DFT results

compound  symmetry  case  method  d$_{min}$(P-Os) [Å]  d$_{min}$(P-Al) [Å]  P–vacancy distance (vacancy on the nearest ideal Al site) [Å]
AlOs  Pm-3m  P at a vacancy trap on the Os sublattice, P next to 7 Os and 4 Al, one Al atom moved from its own site to a site of Os  r2SCAN  2.36  2.72  0.20